With RPBE, we obtain for Zr2Al (I4/mcm) (remark: not checked against measurements) a square of the intraband plasma energy along the a axis of 10.2 eV² and a c-axis Drude plasma energy squared of 18.4 eV².
With DFT (PBEsol), we obtain for rock-salt TaC (Fm-3m) (remark: not checked against measurements) a squared free-carrier (Drude) plasma energy of 68.8 eV².